Simulation summary

When Ru(0001) on a Sr-ended SrSnO3(010) (orthorhombic perovskite structure) substrate is calculated with r2SCAN+rVV10, the metal–substrate distance is 2.42 Å. When Ir(001) on TiO2-ended BaTiO3(001) (cubic perovskite structure) is calculated with r2SCAN+rVV10, the metal–substrate distance is 1.80 Å. We ran r2SCAN+rVV10 on Pb(001) on a Ta2O5(110) (B-type pentoxide structure) substrate and found that its metal–substrate distance is 2.38 Å. We ran r2SCAN+rVV10 on Al3Sc(111) on a C-ended WC(0001) (tungsten carbide structure) substrate and found that its metal–substrate distance is 1.10 Å. When Rh(111) on a ZnF2(100) (rutile structure) substrate is calculated with r2SCAN+rVV10, the metal–substrate distance is 2.02 Å. We ran r2SCAN+rVV10 on In(101) on a Sr-ended SrHfO3(101) (orthorhombic perovskite structure) substrate and found that its metal–substrate distance is 2.76 Å. When La(001) on WSi-ended W5Si3(110) (W5Si3 structure) is calculated with r2SCAN+rVV10, the metal–substrate distance is 2.16 Å. We ran r2SCAN+rVV10 on Pb(111) on an In2O3(110) (bixbyite structure) substrate and found that its metal–substrate distance is 2.38 Å. When Co(0001) on a ScN(001) (rock salt structure) substrate is calculated with r2SCAN+rVV10, the metal–substrate distance is 2.25 Å. When Rh(001) on an AlN(11−20) (wurtzite structure) substrate is calculated with r2SCAN+rVV10, the metal–substrate distance is 2.02 Å. When Rh(001) on a Zr-ended SrZrO3(010) (orthorhombic perovskite structure) substrate is calculated with r2SCAN+rVV10, the metal–substrate distance is 1.74 Å. When Re(0001) on a SiO2(101) (α-cristobalite structure) substrate is calculated with r2SCAN+rVV10, the metal–substrate distance is 2.30 Å. We ran r2SCAN+rVV10 on Cd(0001) on a ZrO2(210) (polar orthorhombic hafnia structure) substrate and found that its metal–substrate distance is 2.41 Å. We ran r2SCAN+rVV10 on Mo(110) on a La2SiO5(100) (X1 oxyorthosilicate structure) substrate and found that its metal–substrate distance is 2.03 Å. When Mo(110) on a NiSi(011) (MnP structure) substrate is calculated with r2SCAN+rVV10, the metal–substrate distance is 1.73 Å. When Ir(001) on an YF3(111) (β-YF3 structure) substrate is calculated with r2SCAN+rVV10, the metal–substrate distance is 2.14 Å. When K(110) on a SrO(110) (rock salt structure) substrate is calculated with r2SCAN+rVV10, the metal–substrate distance is 2.15 Å. We ran r2SCAN+rVV10 on Cu3Au(111) on MgO(110) (rock salt structure) and found that its metal–substrate distance is 2.19 Å. When Co(0001) on an Y2O3(110) (bixbyite structure) substrate is calculated with r2SCAN+rVV10, the metal–substrate distance is 2.03 Å. When Cr(110) on HfO2(−111) (baddeleyite structure) is calculated with r2SCAN+rVV10, the metal–substrate distance is 1.36 Å. We ran r2SCAN+rVV10 on Pd(111) on a ZrO2(001) (tetragonal zirconia structure) substrate and found that its metal–substrate distance is 1.94 Å. When Ru(0001) on BaO(001) (rock salt structure) is calculated with r2SCAN+rVV10, the metal–substrate distance is 2.29 Å. We ran r2SCAN+rVV10 on TiAl(101) on Zr-ended SrZrO3(101) (orthorhombic perovskite structure) and found that its metal–substrate distance is 1.55 Å. We ran r2SCAN+rVV10 on Ta(110) on an Y2O3(110) (bixbyite structure) substrate and found that its metal–substrate distance is 2.26 Å. When CuPd(110) on MgO(110) (rock salt structure) is calculated with r2SCAN+rVV10, the metal–substrate distance is 2.16 Å. When Pt3Sn(111) on a ZnO(10−10) (wurtzite structure) substrate is calculated with r2SCAN+rVV10, the metal–substrate distance is 2.24 Å. When Al(111) on a MgF2(101) (rutile structure) substrate is calculated with r2SCAN+rVV10, the metal–substrate distance is 2.24 Å. When Bi(0001) on a MgO(110) (rock salt structure) substrate is calculated with r2SCAN+rVV10, the metal–substrate distance is 2.61 Å. We ran r2SCAN+rVV10 on Ni(001) on a C-ended WC(0001) (tungsten carbide structure) substrate and found that its metal–substrate distance is 1.18 Å. When CoAl(110) on ZrO2(001) (baddeleyite structure) is calculated with r2SCAN+rVV10, the metal–substrate distance is 1.31 Å. When Ru(0001) on an Al-ended V2AlC(0001) (211 MAX structure) substrate is calculated with r2SCAN+rVV10, the metal–substrate distance is 2.08 Å. We ran r2SCAN+rVV10 on NiAl(110) on Ta3N5(011) (pseudobrookite structure) and found that its metal–substrate distance is 1.05 Å.